- ordered Hf$_{0.5}$Zr$_{0.5}$O$_2$ (Pc, monoclinic), aluminum substituting for hafnium complexed with nitrogen substituting for oxygen, polar orthorhombic phase, Hf and Zr in alternate (001) planes, charge +1, at a 3-fold site of O, C1 symmetry, atom: the defect's N, with 1 O, 1 Al and 1 Zr as neighbours: DFT-r2SCAN on-site force constant along the stiffest axis (all other atoms fixed) 24.0 eV/Å², middle eigenvalue of the on-site force-constant matrix with all other atoms held fixed 18.6 eV/Å², lowest eigenvalue of the single-atom Hessian (all other atoms frozen) 7.53 eV/Å²
- 4H-silicon carbide (P6$_3$mc, hexagonal), native carbon interstitial complexed with a native carbon interstitial, 4H polytype, charge +1, Cs symmetry, atom: the other of the defect's two C, with 2 C and 2 Si as neighbours: DFT-r2SCAN on-site force constant along the stiffest axis (all other atoms fixed) 61.6 eV/Å², middle eigenvalue of the on-site force-constant matrix with all other atoms held fixed 46.9 eV/Å², lowest eigenvalue of the single-atom Hessian (all other atoms frozen) 8.40 eV/Å²
- bixbyite yttrium oxide, aluminum substituting for yttrium complexed with a native oxygen interstitial, charge +2, C1 symmetry, atom: the defect's O, with 2 O, 1 Al and 1 Y as neighbours: DFT-r2SCAN on-site force constant along the stiffest axis (all other atoms fixed) 29.3 eV/Å², middle eigenvalue of the on-site force-constant matrix with all other atoms held fixed 14.6 eV/Å², lowest eigenvalue of the single-atom Hessian (all other atoms frozen) 7.75 eV/Å²
- sinoite (disilicon dinitride oxide), aluminum substituting for silicon complexed with carbon substituting for nitrogen, charge 0, C1 symmetry, atom: the defect's C, with 2 Si and 1 Al as neighbours: DFT-r2SCAN on-site force constant along the stiffest axis (all other atoms fixed) 34.3 eV/Å², middle eigenvalue of the on-site force-constant matrix with all other atoms held fixed 26.7 eV/Å², lowest eigenvalue of the single-atom Hessian (all other atoms frozen) 8.68 eV/Å²
- zinc-blende GaAs (F-43m), B on Ga's site next to O on As's site, charge +1, Cs symmetry, atom: the defect's O, with 1 B and 1 Ga as neighbours: DFT-r2SCAN (remark: the structure may be metastable in r2SCAN) on-site force constant along the stiffest axis (all other atoms fixed) 43.0 eV/Å², middle eigenvalue of the on-site force-constant matrix with all other atoms held fixed 6.18 eV/Å², lowest eigenvalue of the single-atom Hessian (all other atoms frozen) 3.79 eV/Å²
- hexagonal La2O3 (P-3m1), F on O's site next to N on O's site, charge -2, at a 6-fold site of O and a 4-fold site of O, C1 symmetry, atom: the defect's N, with 4 La as neighbours: DFT-r2SCAN on-site force constant along the stiffest axis (all other atoms fixed) 14.4 eV/Å², middle eigenvalue of the on-site force-constant matrix with all other atoms held fixed 9.09 eV/Å², lowest eigenvalue of the single-atom Hessian (all other atoms frozen) 6.64 eV/Å²
- h-boron nitride (P6$_3$/mmc, hexagonal), magnesium substituting for boron complexed with antisite nitrogen on the boron sublattice, at the measured lattice, charge +2, C1 symmetry, atom: the defect's N, with 3 N as neighbours: DFT-r2SCAN on-site force constant along the stiffest axis (all other atoms fixed) 72.7 eV/Å², middle eigenvalue of the on-site force-constant matrix with all other atoms held fixed 54.4 eV/Å², lowest eigenvalue of the single-atom Hessian (all other atoms frozen) 19.9 eV/Å²
- gallium nitride (GaN), tin substituting for gallium complexed with a fluorine interstitial, charge 0, Cs symmetry, atom: the defect's F, with 2 Ga, 1 Sn and 6 N as neighbours: DFT-r2SCAN on-site force constant along the stiffest axis (all other atoms fixed) 19.7 eV/Å², middle eigenvalue of the on-site force-constant matrix with all other atoms held fixed 15.0 eV/Å², lowest eigenvalue of the single-atom Hessian (all other atoms frozen) 11.6 eV/Å²